{"formula": "H-terminated GaN(0001) apart from the reaction site", "case": "reaction NH2* + H* → NH3(g) (recombinative desorption) at two neighbouring top atoms (Ga-NH2 and Ga-H), three-quarters of the surface atoms H-terminated, A = 1.05 nm² per cell", "xc": "RPBE//r2SCAN+rVV10", "remark": "not checked against measurements; the surface rearranged as it relaxed", "reaction energy ΔEr to the isolated products [eV]": 2.05, "reaction energy with products still adsorbed [eV]": 0.90, "E_des of the gaseous product [eV]": 1.15}